Calculated properties

r²SCAN predicts that a Se-on-O substitution in wurtzite zinc oxide (neutral charge state) has an off-centre shift of selenium relative to the lattice site of 0.05 Å.